Computed values

Q: What does HSE06 on r²SCAN geometries give for an O atom (neighbours Ga at 1.83 Å (which has 3 O), In at 2.06 Å (6 O), In at 2.13 Å (5 O); 2.73 Å from the defect) at an O vacancy holding two H (charge 0; as two H on metals; the missing O was bonded to 1 In, 1 Ga and 1 Zn; nearest metals Ga at 2.0 Å, Zn at 2.2 Å, In at 2.2 Å, Ga at 3.0 Å and Zn at 3.7 Å) in low-density a-InGaZnO4 (ρ = 4.75 g/cm³) (remark: such values missed their lab check; a learned potential made the glass)?
A: The ¹⁷O NMR quadrupolar coupling parameter C_Q is 4.95 MHz and the quadrupolar asymmetry parameter η_Q is 0.46.

Task: estimate the r²SCAN+rVV10 result for the reaction O-[C4H12NSi]* + Ru(EtCp)(NC4H4) → O-Ru(NC4H4)* + [C4H12NSi]EtCp (Ru(EtCp)(NC4H4) = (ethylcyclopentadienyl)(pyrrolyl)ruthenium) at a full inhibitor layer of bis(dimethylamino)dimethylsilane (bound by SiMe2(NMe2)2 + H* → SiC4H12N* + C2H7N; 0.7 per nm²) on methylated amorphous SiO2 (a model of SiOCH), with 2.8 Si-CH3 and 1.4 OH per nm² (1.45 nm² cell) (remark: not checked against measurements; one patch of a glass that a learned potential made; the slab may have a lower form).
Answer: ΔE, separated reactants → adsorbed products 2.73 eV and reaction energy from the separated reactants to the separated products 3.82 eV